Simulation summary

Q: What does PBEsol give for the (11-20) surface of AlV (P-6m2) (6.8 Å film)?
A: The DOS within ~0.2 eV of E_F is 1.070 states/eV per atom.

Task: estimate the PBE result for a (111)-oriented surface of L12 AlFe3 (6.2 Å film).
Answer: DOS within ~0.2 eV of E_F 1.174 states/eV per atom and maximum local spin moment 2.225 μ_B

Task: estimate the RPBE result for the (111) surface of K (Im-3m) (21.4 Å film).
Answer: DOS within ~0.2 eV of E_F 0.869 states/eV per atom

Task: estimate the r2SCAN result for the (001) surface of ε-Ti2N (P42/mnm) (7.5 Å film).
Answer: DOS within ~0.2 eV of E_F 0.831 states/eV per atom

Task: estimate the PBEsol result for a (010)-oriented surface of Ta2AsP (Imm2, #44) (6.8 Å film) (remark: doubtful).
Answer: DOS within ~0.2 eV of E_F 0.480 states/eV per atom

Q: What does PBEsol give for a (110)-oriented surface of BeAlB (F-43m, #216) (8.7 Å film)?
A: The DOS within ~0.2 eV of E_F is 0.110 states/eV per atom.

Task: estimate the PBEsol result for a (101)-oriented surface of Cu2TlSe2 (I4/mmm, #139) (7.3 Å film).
Answer: DOS within ~0.2 eV of E_F 0.396 states/eV per atom

Task: estimate the PBEsol result for a (100) film of NbSiAs (about 10 Å thick, with N for the outermost As).
Answer: DOS within ~0.2 eV of E_F 0.406 states/eV per atom

Task: estimate the LDA result for a (100)-oriented surface of RuRh (C2, #5) (5.7 Å film).
Answer: DOS within ~0.2 eV of E_F 1.325 states/eV per atom

Task: estimate the SCAN result for NbSnS4 (P2/m).
Answer: DOS within ~0.2 eV of E_F 0.426 states/eV per atom

Task: estimate the LDA result for PtNiAl2 (I4/mmm, #139).
Answer: DOS within ~0.2 eV of E_F 0.407 states/eV per atom

Task: estimate the PBE result for the (110) surface of Ti (Fm-3m) (10.0 Å film).
Answer: DOS within ~0.2 eV of E_F 1.605 states/eV per atom

Task: estimate the PBE result for NbMoS4 (Cm, #8).
Answer: DOS within ~0.2 eV of E_F 0.491 states/eV per atom

Task: estimate the PBE+D3(BJ) result for a 2D form of Hf3TaS3Se5 (Pm, #6) (1 layer).
Answer: DOS within ~0.2 eV of E_F 0.294 states/eV per atom

Q: What does PBE give for the (11-20) surface of ZrTiC2 (R-3m) (4.8 Å film)?
A: The DOS within ~0.2 eV of E_F is 0.490 states/eV per atom.

Q: What does PBE give for a (100)-oriented film of Pd2InSb (about 8 Å thick (on the ordered crystal's own axes), with Au for the outermost In)?
A: The DOS within ~0.2 eV of E_F is 0.607 states/eV per atom.

Task: estimate the LDA result for a 2D form of MoReS4 (Cm, #8) (2 layers).
Answer: DOS within ~0.2 eV of E_F 0.436 states/eV per atom

Q: What does PBEsol give for the (110) surface of WMoSi4 (Cmme) (7.8 Å film)?
A: The DOS within ~0.2 eV of E_F is 0.453 states/eV per atom.

Task: estimate the optB88-vdW result for a (110)-oriented surface of Ru2PtNi (Pmmm, #47) (6.5 Å film).
Answer: DOS within ~0.2 eV of E_F 1.578 states/eV per atom

Q: What does LDA give for ZrNiSi2 (Pmn2_1, #31)?
A: The DOS within ~0.2 eV of E_F is 0.275 states/eV per atom.

Q: What does PBEsol give for ZrTiSi4 (Amm2)?
A: The DOS within ~0.2 eV of E_F is 0.230 states/eV per atom.

Q: What does LDA give for NaTl-type NaIn?
A: The DOS within ~0.2 eV of E_F is 0.272 states/eV per atom and the average Fermi velocity is 7.286 10⁵ m/s.

Q: What does PBE give for the (100) surface of PtPdSi (I-4m2) (6.1 Å film)?
A: The DOS within ~0.2 eV of E_F is 0.233 states/eV per atom.

Q: What does rev-vdW-DF2 give for a sheet of 1T'-TaTe2 (C2/m) (2 layers) (remark: doubtful)?
A: The DOS within ~0.2 eV of E_F is 0.355 states/eV per atom.

Q: What does PW91 give for PtPdGeSi (Pmc2_1, #26)?
A: The DOS within ~0.2 eV of E_F is 0.239 states/eV per atom.

Task: estimate the PBE result for a (110)-oriented surface of TaRe2 (I4/mmm, #139) (8.9 Å film).
Answer: DOS within ~0.2 eV of E_F 0.798 states/eV per atom

Task: estimate the PBE result for a (100)-oriented surface of yttrium nickel borocarbide (I4/mmm, #139) (3.5 Å film).
Answer: DOS within ~0.2 eV of E_F 0.550 states/eV per atom

Q: What does r2SCAN give for a (110)-oriented surface of Hf2PtCu (P4/mmm, #123) (4.7 Å film)?
A: The DOS within ~0.2 eV of E_F is 1.119 states/eV per atom.

Task: estimate the PBEsol result for the (110) surface of rock-salt LaSe (Fm-3m) (8.5 Å film).
Answer: DOS within ~0.2 eV of E_F 0.621 states/eV per atom

Task: estimate the PBEsol result for a (110)-oriented surface of LiIrGa2 (Fm-3m, #225) (4.3 Å film).
Answer: DOS within ~0.2 eV of E_F 0.399 states/eV per atom

Task: estimate the LDA result for a (001)-oriented film of thorium digermanide (about 10 Å thick).
Answer: DOS within ~0.2 eV of E_F 0.576 states/eV per atom

Q: What does PBEsol give for a (10-10)-oriented surface of Cr3NiSb4 (P-3m1, #164) (6.8 Å film)?
A: The DOS within ~0.2 eV of E_F is 0.593 states/eV per atom, the spin polarization ratio near the Fermi energy is 32.79 % and the maximum local spin moment is 3.130 μ_B.